First-principles data

compound; symmetry; system; method; remark; energy of formation [eV/atom]
Cs4CuAgNb2S8; F222; -; r²SCAN; -; -1.3
elpasolite-type Cs₂NaAlF₆; -; -; BEEF-vdW; doubtful: it includes the strain energy of another functional's geometry; -3.3
ordered BaAu₂Si₀.₅Ge₀.₅S₂Se₂; P2, no. 3; -; MACE-MPA-0 (machine-learned potential); -; -0.8
Ti₆Ta₂Mo; P-3, no. 147; -; HSE; doubtful: it includes the strain energy of another functional's geometry; 0.0
Zr4NbN4; I4/m; -; GGA-PBEsol; -; -1.7
ScAuGa; P6₃/mmc, no. 194; -; GGA-PBEsol; -; -0.8
Cd₂SnPbP₄; I-4, no. 82; -; LAK; -; -0.1
Sc₃Rh₂In₃; P-62m, no. 189; -; r²SCAN; -; -0.8
Cu10Zn8InSn; I4/mmm; -; r2SCAN+D3(BJ); -; 0.0
CaY₂Au₃; P4/mmm, no. 123; -; r2SCAN+SOC; -; -0.9
PdNiAu₂Sn₆; P2₁/c, no. 14; -; MACE-MPA-0 (machine-learned potential); -; -0.2
AlGeP; P3m1, no. 156; -; TM; doubtful: it includes the strain energy of another functional's geometry; -0.3
Ba₂Au₅As₃; P-4m2, no. 115; -; MS0; doubtful: it includes the strain energy of another functional's geometry; -0.6
SnLaBiPbO6; R3; -; WC; doubtful: it includes the strain energy of another functional's geometry; -1.9
Bi₄Sb₂S₂Te₇; P1, no. 1; freestanding sheet, 1L; r2SCAN+D3(BJ); doubtful: it includes the strain energy of another functional's geometry; -0.2
In₃Bi₃Te₂Se₄; P1, no. 1; -; MACE-MPA-0 (machine-learned potential); -; -0.3